Simulation summary

| Formula | Symmetry | Method | Remark | Net magnetic moment [μB per atom] |
|---|---|---|---|---|
| Pd2HgIn | P4/mmm, No. 123 | DFT (r2SCAN) | - | 0.0 |
| BaZnOS | Cmcm | DFT-PBE | - | 0.0 |
| BiHgO2I | C2/c, No. 15 | r2SCAN+D4 | - | 0.0 |
| calcium heptafluorotantalate | P2_1/m, No. 11 | hybrid DFT (HSE06) | - | 0.0 |
| Pd4Se | P-42_1c, No. 114 | DFT (r2SCAN) | - | 0.0 |
| dysprosium iodide | P6_3/mcm, No. 193 | rev-vdW-DF2 | 4f moments left out | 0.0 |
| PtReF6 | C2/m, No. 12 | DFT (r2SCAN) | - | 0.0 |
| cesium lead bromide | R-3m, No. 166 | HSEsol | - | 0.0 |
| Y2BiO3Br3 | C2/m, No. 12 | DFT (r2SCAN) | - | 0.0 |
| TaNi2Zn | Fm-3m, No. 225 | DFT (r2SCAN) | - | 0.0 |
| lithium orthovanadate | I-42m, No. 121 | DFT (r2SCAN) | - | 0.0 |
| Nb2OsB2 | P4/mnc, No. 128 | DFT (r2SCAN) | - | 0.0 |